When an O atom (bonded to 3 Ga and 1 Zn at 1.86 to 2.08 Å) in amorphous ternary oxide containing gallium and zinc in a mole ratio of 5 to 1 (defect-free, quenched sample 2) is calculated with HSE06 on r²SCAN geometries (remark: such values missed their lab check; a learned potential made the glass), the ¹⁷O C_Q is -1.38 MHz.
When the band of the rock of CH3 bonded to Si (the highest in wavenumber of 4 such; 2 modes per cell) at the reacting site after the step N-H* + SiMe3(NMe2) → N-SiMe2(NMe2)* + CH4 on β-Si3N4(0001) with surface densities of 6.0 nm⁻² for NH2 and 6.0 nm⁻² for NH (1.5 nm² cell) is calculated with DFT (PBEsol) (remark: not checked against measurements; the product may have lower forms; rough, from few k-points), the IR intensity per cell summed over both in-plane directions is 240 km/mol.
We ran rev-vdW-DF2 on the conversion of surface-bound Zn(C2H5) and IrF6 into surface-bound Zn(C2H5)F and IrF5 on Ir(111) (remark: this method puts whole depositions too far uphill) and found that its reaction energy with each species adsorbed separately is -0.92 eV.
We ran r²SCAN+rVV10 on a free-standing (-111) slab of monoclinic (P21/c) ZrO2 with 8 cation layers (in-plane lattice relaxed, with areas as cut, bare) (remark: not checked against measurements) and found that its effective coordination number (ECN) in cation layer 1 from the surface, top and bottom averaged is 5.8, its effective coordination number (ECN) in cation layer 2 from the surface, top and bottom averaged is 6.8, its effective coordination number (ECN) in cation layer 3 from the surface, top and bottom averaged is 6.8 and its effective coordination number (ECN) in cation layer 4 from the surface, top and bottom averaged is 6.8.
We ran r²SCAN ΔSCF on an O atom (neighbours Zn at 1.92 Å (which has 4 O), Zn at 2.00 Å (4 O), Zn at 2.01 Å (4 O), Zn at 2.05 Å (4 O); 2.42 Å from the defect) at an O vacancy (charge +2; the missing O was bonded to 1 Ga and 3 Zn; nearest metals Zn at 2.2 Å, Zn at 2.4 Å, Ga at 2.4 Å, Zn at 2.6 Å and Ga at 3.1 Å) in a-InGaZnO (In:Ga:Zn = 1:1:4) (remark: not checked against measurements; a learned potential made the glass; without the cell's charged background, about 0.2 eV higher per unit of positive charge) and found that its O 1s BE shift vs. mean O BE of the defect-free film is 0.54 eV.
We ran HSE06-D3(BJ)//r²SCAN+rVV10 on the reaction triazole → C2H2N3* + H* (by N-H scission; triazole = 1,2,4-triazole) on amorphous Al2O3 film surface with an areal OH density of 7.2/nm² (1.11 nm² cell) (remark: r2SCAN+rVV10 missed its lab check on barriers; one patch of a glass that a learned potential made; other bonds change too; the slab has a lower form) and found that its apparent activation energy relative to the separated reactants is -0.71 eV.
We ran PBE0-D3(BJ)//ωB97X-D3(BJ) on the gas-phase ion-pair dissociation e⁻ + NbO2 → NbO⁺ + O⁻ + e⁻ (remark: not checked against measurements) and found that its minimum energy thermochemically required for the reaction at 0 K is 12.16 eV.
When an interstitially incorporated H2 molecule in underdense amorphous InGaZnO4 (density 5.53 g cm⁻³) (mean over sites beside voids) is calculated with HISS + transition-state theory with r²SCAN prefactors (remark: a learned potential made the glass; not checked against measurements), the log10 of the hop frequency (s⁻¹) of H2 over its lowest migration barrier at 100 °C, q = 0 is 3.3, the log10 of the hop frequency (s⁻¹) of H2 over its lowest migration barrier at 250 °C, q = 0 is 5.8 and the log10 of the hop frequency (s⁻¹) of H2 over its lowest migration barrier at 400 °C, q = 0 is 7.1.